Simulation summary

[HSE06] KLi2PO3S (Cm, monoclinic): theoretical E_gap = 6.09 eV
[r2SCAN0] InAl2As2Bi (Pm) (remark: doubtful): theoretical E_gap = 0.75 eV